[RPBE] (100)-oriented FeAlF₅ surface [Immm], 3.6 Å slab (remark: doubtful: it includes the strain energy of another functional's geometry): surface energy γ = 0.47 J/m2
[LDA] (110)-oriented TiTaRe₂ surface [Fm3̄m], 4.5 Å slab (remark: doubtful: it includes the strain energy of another functional's geometry): surface energy γ = 3.25 J/m2
[PBE] InGa2AsSb2 [P3m1], (11-20) surface, 4.4 Å film: surface energy γ = 0.29 J/m2
[PBE] (010)-oriented Sc₃InAlN₅ surface [Imm2], 9.0 Å slab: surface energy γ = 0.95 J/m2
[PBEsol] lithium calcium silicate (Li₂CaSiO₄) [I4̄2m], (100) facet, 10.0 Å slab: surface energy γ = 1.03 J/m2
[PBE+D3(BJ)] (101)-oriented Na₂Zn surface [I4/mcm], 6.7 Å slab (remark: doubtful: it includes the strain energy of another functional's geometry): surface energy γ = 0.44 J/m2
[PET-OMAD-S (machine-learned potential)] (112̄0)-oriented Ba₂ScTaS₆ surface [R3̄], 10.6 Å slab: surface energy γ = 0.53 J/m2
[PBEsol] Ca2SbCl [P3m1], (11-20) surface, 11.4 Å film: surface energy γ = 0.51 J/m2